Computed values

Crystal, Space group, Case, Method, Result
HfSnS2Se2, -, "freestanding sheet, +2% uniaxial strain in its plane, at right angles to a shortest lattice vector, other dimensions held", DFT (r2SCAN), average nearest-neighbor distance 2.578 Å; thickness between the outermost atoms 2.994 Å; shortest center-to-vertex distance in the S coordination polyhedron 2.496 Å; longest S bond length in the first coordination shell 2.824 Å
Al2AsN, No. 123, "-4.5% uniaxial strain along [100], other dimensions held", DFT (LDA), average nearest-neighbor distance 2.330 Å; shortest center-to-vertex distance in the N coordination polyhedron 2.330 Å; longest N bond length in the first coordination shell 2.347 Å